| Compound | Space group | Case | Method | Result |
|---|---|---|---|---|
| ordered Ba0.25Sr0.75S | Cmmm | - | vdW-DF2 | V/N 30.5 Å³/atom |
| ordered Ba0.5Ca0.5SO4 | R-3 | - | SCAN+rVV10 | E_f -2.54 eV/atom |
| magnesium copper selenide (MgCu2Se2) | P-3m1 | - | evGW0@PBEsol | computed smallest valence-to-conduction band gap at the same k-point 1.131 eV |
| SrPd | R-3m | - | vdW-DF-C09 | V/N 31.5 Å³/atom |
| ordered MgS0.6Te0.4 | I-4m2 | - | LAK | reciprocal of the direction-averaged inverse hole effective mass 0.731 m0 |
| Mo-Ru-Ni compound Mo2RuNi | P4/mmm | - | HSE06 | Debye temperature (elastic) 491.8 K |
| Sn7Ge4Si | P3m1 | +2.4% biaxial strain in the (0001) plane, other dimensions held | v2-sregTM | electronic DOS in a window of about ±0.4 eV centered on the Fermi energy 0.113 states/eV per atom |
| hafnium molybdenum titanium nitride (Hf2MoTiN2) | Amm2 | - | r²SCAN | electronic DOS in a window of about ±0.2 eV centered on the Fermi energy 0.482 states/eV per atom; ħω_p (directional average) 3.499 eV; ρ_0λ averaged over transport directions 15.80 10⁻¹⁶ Ω m² |